Calculated properties

At the r²SCAN+rVV10 shifted to the HSE06 gap level, monoclinic K3BSe3 (space group No. 15) shows a static refractive index n(0) of 1.94, an ε_∞ of 3.75, an index of refraction at 589 nm of 2.02, an optical birefringence (λ → ∞) of 0.218, a birefringence at a wavelength of 589 nm of 0.269 and an Abbe number of 15.
At the r²SCAN level, orthorhombic Cr6SrGe6 (space group No. 38) shows a Sr 4d contribution to N(E_F) in states per eV per Sr atom of 0.16, a Cr 3d contribution to N(E_F) in states per eV per Cr atom of 0.41, a Ge 4s contribution to N(E_F) in states per eV per Ge atom of 0.025 and a Ge 4p contribution to N(E_F) in states per eV per Ge atom of 0.18.
At the r²SCAN level, Na2WO2F4 (space group Pbcn) shows a convex hull distance ΔE_hull of 0.0 meV atom⁻¹, an atomization energy per atom of 4.98 eV atom⁻¹, a ρ of 4.52 g/cm3 and an E_form (SOC) of -2.830 eV atom⁻¹.
According to r²SCAN, orthorhombic Rh6RuNi5 (space group No. 65) has a magnetisation μ_0M of 0.62 T and a spin polarization of the density of states at the Fermi level of -30 %.
According to r²SCAN, hexagonal Sn2NiZr3Hf3 (space group No. 189) has a modulus of rigidity of 64.7 GPa, an E of 165 GPa, a Poisson's ratio (μ) of 0.28, a ρ of 9.66 g/cm3, a bulk modulus under hydrostatic loading of 122 GPa and a universal anisotropic index of 0.88.
According to r²SCAN, tetragonal Zn2HgSrF8 (space group No. 82) has an energy separation ΔE to the next valence band of 0.07 eV.
At the r²SCAN level, monoclinic RhCa2F8 (space group No. 12) shows a cell volume per atom of 13 Å³/atom.
At the r²SCAN level, monoclinic HgLaO2Cl (space group No. 11) shows a number of electrons in occupied 2p states per O atom of 4.9, a barycentre of the filled part of the O 2p band referenced to the valence band edge E_v of -1.59 eV, a number of electrons in occupied 3p states per Cl atom of 5.5 and a barycentre of the filled part of the Cl 3p band referenced to the valence band edge E_v of -1.73 eV.
According to r²SCAN, monoclinic Zn2PtNi2 (space group No. 12) has a DOS at E_F with SOC of 0.68 per eV per atom and a binding energy per atom relative to free atoms (SOC included) of 3.70 eV atom⁻¹.
According to r²SCAN, monoclinic Ir2CoY8 (space group No. 12) has an avg. Bader charge (Y) of 1.15 e, an avg. Bader charge (Co) of -2.90 e and an avg. Bader charge (Ir) of -3.13 e.
At the r²SCAN+rVV10 level, monoclinic AcNO5H2 (space group No. 4) shows a V_zz at the Ac nucleus of 26.7 ×10²¹ V/m², an asymmetry parameter η of the Ac EFG tensor of 0.53, a V_zz at the N nucleus of -0.46 ×10²¹ V/m², an asymmetry parameter η of the N EFG tensor of 0.99, a N quadrupolar coupling constant C_Q (absolute value) of 0.228 MHz and a highest zero-field quadrupole resonance frequency of the N nuclei of 0.227 MHz.
According to r²SCAN, tetragonal In3ScF6 (space group No. 87) has a number of electrons in occupied 2p states per F atom of 5.6 and a barycentre of the filled part of the F 2p band referenced to the valence band edge E_v of -4.40 eV.
According to r²SCAN, K4PuF10 (space group I4/m) has a ρ of 3.77 g/cm3.
At the r²SCAN+U level, monoclinic SnFeMgLaO6 (space group No. 7) shows a modulus of rigidity of 79.0 GPa, an E of 206 GPa, a Poisson's ratio (μ) of 0.30, a ρ of 6.08 g/cm3, a bulk modulus under hydrostatic loading of 172 GPa and a universal anisotropic index of 0.04.
At the r²SCAN level, tetragonal InMn2AgS4 (space group No. 121) shows a convex hull distance ΔE_hull of 3 meV atom⁻¹, an atomization energy per atom of 3.79 eV atom⁻¹ and a ρ of 4.18 g/cm3.
According to r²SCAN, tetragonal Os2GdSi2 (space group No. 139) has a magnetisation μ_0M of 1.00 T and a spin polarization of the density of states at the Fermi level of -14 %.
According to r²SCAN, cubic InZnPdY (space group No. 216) has an unscreened Drude plasma energy of 5.03 eV, a lowest plasmon excitation energy of 12.79 eV, a −Re(ε)/Im(ε) at a wavelength of 633 nm of 0.88, an α_s (opaque sample) of 40 %, a visible light transmittance of a 10 nm film of 39 % and a mean ε2 over 800–2500 nm (interband only, no Drude term) of 28.
At the r²SCAN shifted to the HSE06 gap level, cubic RuCa2H6 (space group No. 225) shows a threshold energy for direct absorption of 10 per micrometer of 5.35 eV, an optical absorption coefficient for vertical transitions at a wavelength of 589 nm of 0.00 per μm and a photovoltaic efficiency limit of a 0.5 μm film from direct optical transitions of 0.0 %.
According to r²SCAN+rVV10 shifted to the HSE06 gap, Cs3Cd2Cl7 (space group I4/mmm) has a threshold energy for direct absorption of 1 per micrometer of 4.41 eV, a computed energy difference ΔE (absorption onset minus band gap) of 0.56 eV, a threshold energy for direct absorption of 10 per micrometer of 5.93 eV, an optical absorption coefficient for vertical transitions at a wavelength of 589 nm of 0.00 per μm and a photovoltaic efficiency limit of a 0.5 μm film from direct optical transitions of 0.0 %.
According to r²SCAN, La2NiPtSi4 (space group Amm2) has a single-crystal elastic constant C11 of 176 GPa, a single-crystal elastic constant C12 of 73.1 GPa, a single-crystal elastic constant C13 of 84.0 GPa, a single-crystal elastic constant C22 of 179 GPa, a single-crystal elastic constant C23 of 77.3 GPa and a single-crystal elastic constant C33 of 199 GPa.
According to r²SCAN, tetragonal Al5PdFe4 (space group No. 123) has a ΔE_f of -0.3 eV atom⁻¹.
According to r²SCAN+U, triclinic Re3NiLa5O16 (space group No. 2) has a single-crystal elastic constant C44 of 72.7 GPa, a single-crystal elastic constant C55 of 71.6 GPa, a single-crystal elastic constant C66 of 70.7 GPa, a single-crystal elastic constant C14 of 6.8 GPa, a single-crystal elastic constant C15 of 3.8 GPa and a single-crystal elastic constant C16 of -14.9 GPa.
According to r²SCAN+rVV10 shifted to the HSE06 gap, orthorhombic VCs3O2S2 (space group No. 44) has a threshold energy for direct absorption of 1 per micrometer of 3.52 eV, a computed energy difference ΔE (absorption onset minus band gap) of 0.07 eV, a threshold energy for direct absorption of 10 per micrometer of 3.62 eV, an optical absorption coefficient for vertical transitions at a wavelength of 589 nm of 0.00 per μm and a photovoltaic efficiency limit of a 0.5 μm film from direct optical transitions of 1.1 %.
At the r²SCAN level, Co5Pt2 (space group C2/m) shows a single-crystal elastic constant C44 of 129 GPa, a single-crystal elastic constant C55 of 80.6 GPa, a single-crystal elastic constant C66 of 129 GPa, a single-crystal elastic constant C15 of -36.0 GPa, a single-crystal elastic constant C25 of 2.6 GPa and a single-crystal elastic constant C35 of 38.6 GPa.